Calculated properties

1. monolayer YOI stacked on monolayer MoSTe: HSE06 with r2SCAN's spin-orbit shift calculated band gap E_g of MoSTe 1.49 eV, calculated band gap E_g of YOI 4.44 eV
2. PtSeTe on WSSe: HSE06 with r2SCAN's spin-orbit shift calculated band gap E_g of WSSe 1.90 eV, calculated band gap E_g of PtSeTe 1.13 eV
3. monolayer MoS2 stacked on monolayer PtSe2: HSE06 with r2SCAN's spin-orbit shift calculated band gap E_g of PtSe2 1.74 eV, calculated band gap E_g of MoS2 2.07 eV
4. monolayer CaI2 stacked on monolayer ZrNCl: HSE06 with r2SCAN's spin-orbit shift calculated band gap E_g of ZrNCl 2.88 eV, calculated band gap E_g of CaI2 4.65 eV